Simulation summary

* V₂Se₅ in P2₁/m, #11: HSE06+D3(BJ) calculated bandgap 0.0 eV
* LaRuGe₂ in R3̄m, #166: HSE06 atomic volume 20 A^3/atom
* aluminum arsenide in P4₂/mnm, #136, uniaxial strain ∥ [110]: -3.6%, transverse dimensions constant: GFN1-xTB (tight binding) E_strained − E_unstrained 7.715 meV atom⁻¹, σ (uniaxial, tension positive) -2.981 GPa
* CrB-type niobium monoboride, -1.6% equibiaxial strain in (001): OFR2 near-Fermi-level density of states (DOS, window half-width ≈ 0.2 eV) 0.223 states/eV per atom, ⟨v_F⟩ 6.032 10⁵ m/s, E_strained − E_unstrained 11.48 meV atom⁻¹, average in-plane normal stress (+ tensile, − compressive) -10.18 GPa
* Sb2Te2SeS in P-1: rev-vdW-DF2 E_f -0.1 eV atom⁻¹
* SrMgAu₂Sn₂ in P3̄m1, #164, in the SrMgAu₂Ga₂ lattice: optPBE-vdW calculated bandgap 0.0 eV
* ordered Ta₀.₅Nb₀.₅As₂ in Cm, #8, uniaxial strain ∥ [001]: +3%: r2SCAN longest Ta bond length in the first coordination shell 3.401 angstrom, mean ε_trans -0.572 %
* Sn₂PbSiO₈ in Cmmm, #65: LDA E_f -2.0 eV atom⁻¹
* MgHg2Be3S6 in Cm: r2SCAN mean clamped-ion dielectric constant 5.745, n_avg (long-wavelength limit, mean over directions) 2.397
* Ta₄NbW in C2/m, #12: PBEsol bulk modulus B_0 218 GPa
* Sr₂CdO₃ in P3̄m1, #164: HSE06 a 3.557 angstrom, length of lattice vector c 8.513 angstrom, ρ_calc 5.976 g/cc, average nearest-neighbor distance 2.477 angstrom, mean bond length at the Cd site for 6-fold coordination 2.426 angstrom
* SrLaPSe in R3m, #160, (0001)-plane biaxial strain: +1.6%, cell clamped out of plane: vdW-DF2 E_strained − E_unstrained 5.835 meV atom⁻¹, average in-plane normal stress (+ tensile, − compressive) 1.803 GPa
* Mg₂NbO₃ in C2/m, #12: MGGAC near-Fermi-level density of states (DOS, window half-width ≈ 0.4 eV) 0.332 states/eV per atom
* molybdenum trisulphide in P4/ncc, #130: PBEsol+DMFT calculated bandgap 1.0 eV
* Zn₂Ga₃AlO₈ in R3̄m, #166: SevenNet-l3i5 (machine-learned potential) E_f -2.0 eV atom⁻¹
* zincblende beryllium selenide in F4̄3m, #216, +1.5% equibiaxial strain in (001): PET-OMat-S (machine-learned potential) lattice thermal conductivity at room temperature, averaged over x, y and z 96.73 W m⁻¹ K⁻¹, in-plane (⊥ c) lattice thermal conductivity at room temperature 96.85 W m⁻¹ K⁻¹, c-axis lattice thermal conductivity at room temperature 96.49 W m⁻¹ K⁻¹, average lattice thermal conductivity of the isotopically pure crystal at room temperature 224.4 W m⁻¹ K⁻¹
* BaZn₂MgSi₂O₈ in P3̄, #147: BLYP wavenumber of the lowest-lying optical phonon at the Brillouin zone centre (negative if imaginary) 97.12 cm^-1
* Nb3CoAl3Ga2 in P-62m: PBEsol atomic volume 15 A^3/atom
* TaTiC in Cm, #8: PBEsol θ_D from the mean sound velocity 446.1 K
* NbNiCuAl in F-43m, on the lattice of ZrNiCuAl: MACE-MPA-0 (machine-learned potential) (remark: without LO-TO splitting) highest-frequency Γ mode without LO–TO splitting 243 cm^-1
* Pb2Si3 in R-3m: PBEsol (remark: without LO-TO splitting) highest-frequency Γ mode without LO–TO splitting 444 cm^-1
* Ag₂CdGeSe₂Te₂ in C2, #5, uniaxial strain ∥ [010]: +1%: PET-MAD-S 1.6 (machine-learned potential) atomic volume 29 A^3/atom
* Ca₂HfSnO₆ in C2/m, #12, in the Sr₂HfSnO₆ lattice: r2SCAN average nearest-neighbor distance 2.160 angstrom, mean distance between the calcium site and the 5 closest atoms 2.476 angstrom
* MoPd2Au2 in P-3m1: r²SCAN+SOC near-Fermi-level density of states (DOS, window half-width ≈ 0.2 eV) 0.756 states/eV per atom